[r²SCAN] trigonal Rh₃ZrHf₂ (space group P3̄m1, trigonal): electrons per atom (filled shells, Hf 5d) = 2.8, band centre from the Fermi level (filled shells, Hf 5d) = -3.18 eV, electrons per atom (filled shells, Zr 4d) = 2.9, band centre from the Fermi level (filled shells, Zr 4d) = -2.68 eV, electrons per atom (filled shells, Rh 4d) = 8.3, band centre from the Fermi level (filled shells, Rh 4d) = -3.26 eV
[r²SCAN] NaLa2IrO6 (space group P21/c): electron density of states mass = 9.8 m_e, effective density of conduction states at 300 K = 7.7e+20 per cm³, distance to the next conduction band of its spin = 0.00 eV, hole mass = 28 m_e, hole density of states mass = 14 m_e, effective density of valence states at 300 K = 1.3e+21 per cm³